Simulation summary

compound, space group, system, method, result
hexagonal GaN, -, "complex formed by an In substitutional on Ga and a N vacancy defect, q = +2, S = 1/2, approximate Cs symmetry", DD-PBE0 on HSE06 geometries, total gallium spin population 0.36 electrons; total indium spin population 0.24 electrons; total nitrogen spin population 0.40 electrons
beta-Ga2O3, C2/m, "Zn on Ga's site next to Zr on Ga's site, charge +1, spin 1/2, on the Ga site with 4 O at a mean 1.84 Å and the Ga site with 6 O at a mean 2.00 Å, about C1 symmetry", DFT-HSE06, total gallium spin population -0.02 electrons; total oxygen spin population 1.02 electrons; total zinc spin population 0.00 electrons; total zirconium spin population 0.00 electrons